## bare TiN(100), Mo(CO)6 adsorbed on a full inhibitor layer of butanethiol (bound by BuSH → C4H9S* + ½ H2; 5.6 per nm²), less one molecule per cell,, 1.78 nm² cell
rev-vdW-DF2//r2SCAN+rVV10 results
remark: not checked against measurements; the reference layer relaxed to a lower form
molecular ΔE_ads (negative for binding): -0.31 eV

## α-cristobalite SiO2(101) with 4.9 single silanols per nm², reaction O-[C3H9Si]* + MoCl5 → O-MoCl4* + [C3H9Si]Cl at a full inhibitor layer of (dimethylamino)trimethylsilane (bound by SiMe3(NMe2) + H* → SiC3H9* + C2H7N; 2.5 per nm²), 1.63 nm² cell, gas at 10 Pa
transition-state theory on optB88-vdW//r2SCAN+rVV10 results
remark: not checked against measurements; a higher saddle may lie on the way; with estimated vibrations
common logarithm of the net per-site reaction rate in s⁻¹ at 250 °C, competition from other reactions ignored: -26.4
common logarithm of the net per-site reaction rate in s⁻¹ at 400 °C, competition from other reactions ignored: -20.9
common logarithm of the net per-site reaction rate in s⁻¹ at 550 °C, competition from other reactions ignored: -17.5